Computed values

When dhcp Cu is calculated with vdW-DF2, the lowest Γ-point phonon frequency excluding acoustic modes (imaginary reported as negative) is 56.72 cm^-1.
When Cd2Zn3SeTe4 [R3m] is calculated with Stillinger-Weber (force field), the lowest Γ-point phonon frequency excluding acoustic modes (imaginary reported as negative) is 31.77 cm^-1.
When FeNi7 [Cmmm] is calculated with EAM (force field), the lowest Γ-point phonon frequency excluding acoustic modes (imaginary reported as negative) is 124.6 cm^-1.
When Sn4GeS3Te2 [Cm] is calculated with PET-MAD-S 1.6 (machine-learned potential) (remark: doubtful: it relaxed to a cell whose proportions differ from the given one's by over 8%), the lowest Γ-point phonon frequency excluding acoustic modes (imaginary reported as negative) is 30.76 cm^-1.
We ran PET-OMat-S (machine-learned potential) on K6ZnTe4 [P63mc] and found that its lowest Γ-point phonon frequency excluding acoustic modes (imaginary reported as negative) is 38.70 cm^-1.
We ran PET-OMat-S+D3(BJ) (machine-learned potential) on AlIn2N3 [P-3m1] (on the lattice of AlSc2N3) and found that its lowest Γ-point phonon frequency excluding acoustic modes (imaginary reported as negative) is 135.3 cm^-1.
We ran r²SCAN on ScInN2 [P3m1] and found that its lowest Γ-point phonon frequency excluding acoustic modes (imaginary reported as negative) is 127.1 cm^-1 and its average ε∞ is 6.294.
When Co3Cu3In2Bi2 [Pmm2] is calculated with PET-OMat-S (machine-learned potential), the lowest Γ-point phonon frequency excluding acoustic modes (imaginary reported as negative) is 12.22 cm^-1.